| compound | case | functional | remark | result |
|---|---|---|---|---|
| clean (110) surface of tungsten | reaction [C2H3O2]* + Hf(MeCp)2Me(OMe) → Me* + [C2H3O2]Hf(MeCp)2(OMe)* (Hf(MeCp)2Me(OMe) = methoxo(methyl)bis(methylcyclopentadienyl)hafnium) at a full inhibitor layer of acetic acid (bound by AcOH → C2H3O2* + ½ H2; 7.4 per nm²), 1.48 nm² periodic slab, gas held at 10 Pa | transition-state theory on rev-vdW-DF2//r²SCAN+rVV10 | not checked against measurements; from a constrained structure, not a true saddle; its electronic state is in doubt; with estimated vibrations | log10 of the rate constant of the reaction from the adsorbed state in s⁻¹ (250 °C) -58.1 |
| atomic H coadsorbed with 3.9 preadsorbed F atoms per nm² on Ir(111) | periodic surface cell of 1.03 square nanometres | rev-vdW-DF2 | - | net Bader charge on the adsorbate -0.01 e; work function change on adsorption -0.02 eV; highest harmonic wavenumber of the adsorbate 2133 cm-1 |
| Na + Pt system (two neutral atoms in free space) | different orbitals for different spins, lowest state found | scalar-relativistic r²SCAN | - | expectation value of S² (2 Å apart) 0.76; expectation value of S² (2.2 Å apart) 0.76 |
| OH-terminated 4H-SiC(0001) (one OH per surface Si atom) | Br atom (bonded to Hf; accepting an H bond from O; one of 4 alike) of intact adsorbed HfBr4, adsorbed at a surface density of 1.02 × 10¹⁴ per cm² | r²SCAN on r²SCAN+rVV10 geometries | an idealized termination | Bader charge of Br (ground state) -0.59 e; Bader charge of Br (with the core hole, counting its charge) 0.09 e; adsorbate's gain of Bader electrons with the core hole (which overstates the charge transfer) 0.15; range of the initial-state Br 3d5/2 shifts over the like atoms (highest less lowest) 0.06 eV |